1. Er-substituted polar orthorhombic Hf0.5Zr0.5O2 with Er on 6.25% of cation sites and 1.56% of the O sites vacant to compensate it, (111) film with εxx = εyy = -2% in the film plane, one Hf15Zr15Er2O63 SQS supercell, homogeneous reversal, former spacer layers carrying the polarization afterwards and former polar layers acting as spacers: r2SCAN (remark: not checked against measurements) switching barrier 43.6 meV per formula unit, energy of the reversed state relative to the start, with the dopants left in place 18.4 meV per formula unit, spontaneous polarization (half the charge switched along c) 51.1 μC/cm²
2. α-cristobalite SiO2(101) slab bearing 4.9 single silanols (≡Si-OH) per square nanometer of surface, band of the bend of OH bonded to Hf and Si (the lower in wavenumber of 2 such; one mode per cell) at the reacting site before the step Hf-O-H* + TiCl4 → Hf-O-TiCl3* + HCl (earlier: HfCl4 binds at O-H and loses Cl as HCl, then H2O replaces the grafted group's Cl with OH, releasing HCl (three times)), in-plane cell area of 1.6 nm²: PBEsol (remark: not checked against measurements; less sure, as it couples to atoms that were held) infrared intensity (per cell, field normal to the surface) 21 km/mol
3. COOH(ads) → CO2(ads) + H(ads) on HfSi(210) (Si termination, b < c < a setting): r2SCAN+rVV10//rev-vdW-DF2 (remark: not checked against measurements) reaction energy (each species adsorbed separately) -0.70 eV
4. adsorbed Ti monomer at a type-B step (triangular microfacet) on Pd(111): PBEsol (remark: the adatom is metastable, as it's lower once it enters or rearranges the surface; the program warned about an electronic state) distance to the nearest Pd atom (at the step's foot) 2.35 Å, Bader charge (at the step's foot) 1.34 e, magnitude of its Hirshfeld spin moment (at the step's foot) 0.00 μB
5. gaseous Ru(CO)(N2), name: carbonyl(dinitrogen)ruthenium: binary-encounter-Bethe (BEB) theory on G0W0 levels//ωB97X-D3(BJ) (remark: not checked against measurements) electron-impact ionization rate coefficient (Maxwellian electrons, kT = 2 eV) 1.2e-15 m³/s, electron-impact ionization rate coefficient (Maxwellian electrons, kT = 3 eV) 6.1e-15 m³/s, electron-impact ionization rate coefficient (Maxwellian electrons, kT = 5 eV) 2.7e-14 m³/s, electron-impact ionization rate coefficient (Maxwellian electrons, kT = 10 eV) 1.1e-13 m³/s
6. amorphous InGaZnO4 (a-InGaZnO4), In atom (with a share of the trapped electrons; neighbours O at 2.13, 2.26, 2.32, 2.33 and 2.60 Å; nearest metal In at 2.93 Å; 2.01 Å from the defect) at an O vacancy with one H 4.2 Å away (charge -1; as H on metal; the missing O was bonded to 2 In, 1 Ga and 1 Zn; the metals nearest to the vacant site are In at 1.6 Å, In at 2.0 Å, Zn at 2.2 Å, Ga at 3.3 Å and Ga at 3.4 Å): LAK on r2SCAN geometries (remark: such values missed their lab check, which had only other elements; a learned potential made the glass; metals trap two of the electrons, and in HSE06 such forms are almost never as stable as charge +1) quadrupole coupling C_Q of ¹¹⁵In -286 MHz, field-gradient asymmetry η 0.78
7. amorphous In-Zn-O with In:Zn = 1:1, O atom (bonded to 3 In and 1 Zn; 3.26 Å from the defect) at an O vacancy holding one H (charge -1; as H on metal; the missing O was bonded to 1 In and 2 Zn; nearest metals Zn at 1.8 Å, In at 2.4 Å, Zn at 2.4 Å, In at 3.4 Å and Zn at 3.7 Å): HSE06 on r2SCAN geometries (remark: such values missed their lab check; a learned potential made the glass; it may ionize in a larger cell; metals trap two of the electrons, and in HSE06 such forms are almost never as stable as charge +1; the sign means little, as η is near 1) quadrupole coupling C_Q of ¹⁷O 2.79 MHz
8. OH on S's site in free-standing monolayer SnS (puckered): rev-vdW-DF2 most stable charge with Fermi level in mid gap 1 e